Calculated properties

formula; functional; remark; ΦBn [eV]; ΦBp [eV]
Fm-3m Ir(100) on P4/nmm LaSF(001); r2SCAN+rVV10 with HSE06 band edges; this method failed a lab check: a barrier's change between two metals on one substrate; -0.0163; 2.37